## Ruddlesden-Popper phase Sr4Zr3O10, epitaxial (001) film, 0% in-plane biaxial strain, P21/c symmetry
GGA-PBEsol results
remark: not checked against measurements; the Ruddlesden-Popper cell can't hold tilts that may lower it
strain energy referenced to the fully relaxed, stress-free cell: 0.3 meV per formula unit
average biaxial stress (+ tensile, − compressive): 0.0 GPa

## Ruddlesden-Popper phase Ba4Zr3O10, (001) thin film under 0% biaxial strain, SG Cmce
GGA-PBEsol results
remark: not checked against measurements; its symmetry isn't settled
strain energy referenced to the fully relaxed, stress-free cell: 0.2 meV per formula unit
average biaxial stress (+ tensile, − compressive): 0.0 GPa